Within GGA-PBEsol, the Mg-Pt compound MgPt5 (Cmmm) is found to have an electronic DOS in a window of about ±0.2 eV centered on the Fermi energy of 0.825 states/eV per atom, a Voigt–Reuss–Hill shear modulus of 94.73 GPa, a modulus of elasticity (Hill average) of 250.6 GPa, a VRH Poisson's ratio of 0.323, a longitudinal sound speed in the polycrystalline material of 4.423 km s⁻¹ and a speed of sound (shear waves, polycrystal) of 2.264 km s⁻¹.